ZnAlAsSe in Pmn2<sub>1</sub>, temperature: 900, bands: hse06, carriers: holes, doping: 19 by AMSET without the carriers' screening of phonons (r2SCAN's bands fitted to HSE06's, with spin-orbit coupling) -> p-type carrier mobility at 900 K computed with AMSET 12 cm²/Vs, μ<sub>h</sub> (AMSET, 900 K, second-best axis) 10 cm²/Vs, relative contribution of polar optical phonons to hole scattering in the pure crystal at 900 K 94 %, inverse hole lifetime due to polar phonons in the impurity-free crystal at 900 K 195.4 per ps, μ<sub>p</sub> from AMSET at 900 K and 10¹⁹ holes/cm³ 10 cm²/Vs, hole conductivity σ<sub>p</sub> from AMSET (10¹⁹ holes/cm³, 900 K) 16 S/cm
Sr<sub>2</sub>SbBr in R-3m, temperature: 900, bands: hse06, carriers: holes, doping: 19 by AMSET without the carriers' screening of phonons (r2SCAN's bands fitted to HSE06's, without spin-orbit coupling) -> p-type carrier mobility at 900 K computed with AMSET 1 cm²/Vs, μ<sub>h</sub> (AMSET, 900 K, second-best axis) 1 cm²/Vs, relative contribution of polar optical phonons to hole scattering in the pure crystal at 900 K 92 %, inverse hole lifetime due to polar phonons in the impurity-free crystal at 900 K 913.7 per ps, μ<sub>p</sub> from AMSET at 900 K and 10¹⁹ holes/cm³ 1 cm²/Vs, hole conductivity σ<sub>p</sub> from AMSET (10¹⁹ holes/cm³, 900 K) 1 S/cm
Bi3ScS6 in P21/m, temperature: 900, bands: hse06, carriers: holes, doping: 19 by AMSET without the carriers' screening of phonons (r2SCAN's bands fitted to HSE06's, with spin-orbit coupling) -> p-type carrier mobility at 900 K computed with AMSET 1 cm²/Vs, μ<sub>h</sub> (AMSET, 900 K, second-best axis) 2 cm²/Vs, relative contribution of polar optical phonons to hole scattering in the pure crystal at 900 K 95 %, inverse hole lifetime due to polar phonons in the impurity-free crystal at 900 K 518.9 per ps, μ<sub>p</sub> from AMSET at 900 K and 10¹⁹ holes/cm³ 1 cm²/Vs, hole conductivity σ<sub>p</sub> from AMSET (10¹⁹ holes/cm³, 900 K) 2 S/cm
Ba<sub>2</sub>ZnSb<sub>2</sub> in Ibam by AMSET without the carriers' screening of phonons (r2SCAN's bands fitted to HSE06's, with spin-orbit coupling) -> p-type carrier mobility at 900 K computed with AMSET 13 cm²/Vs, p-type PF_max (AMSET, 900 K) 12.4 μW/(cm K²), AMSET-predicted Seebeck coefficient α at n<sub>h</sub> = 10¹⁹ cm⁻³ and T = 900 K 377 uV/K, ZT_max (p-type, T = 900 K, κ<sub>ph</sub> assumed) 0.71, μ<sub>h</sub> (AMSET, 900 K, second-best axis) 13 cm²/Vs, inverse hole lifetime due to polar phonons in the impurity-free crystal at 900 K 222.4 per ps